Crystal; Space group; Method; Remark; Lowest q = 0 optical phonon frequency ν_opt (minus sign if imaginary) [cm⁻¹]
V2Mo13; P-1; DFT (PBEsol); -; 153.6
tetragonal NiAgCu5; I4mm; SevenNet-0 (machine-learned potential); -; 62.51
orthorhombic TiSnS3Se; Imm2; DFT (PBEsol); -; 34.51
tetragonal TaTi4C5; I4/m; PET-OMat-S (machine-learned potential); -; 199.6
rhombohedral CdAlSbSe; R3m; DFT (PBEsol); -; 41.32
In4Sn5; C2/m; PET-MAD-S 1.6 (machine-learned potential); doubtful: it relaxed to a cell whose proportions differ from the given one's by over 8%; 21.56
monoclinic IrNiO4; P2/c; DFT (PBEsol); doubtful; 169.2
Hf6GaSb2; P-62m; DFT (PBEsol); -; 83.89